{"formula": "Ac2ThN2", "sg": "P-3m1", "xc": "r2SCAN", "density [g/cm³]": 9.60, "energy above competing phases [meV/atom]": 90, "cohesive energy [eV/atom]": 5.68, "states at Fermi level [per eV per atom]": 0.57}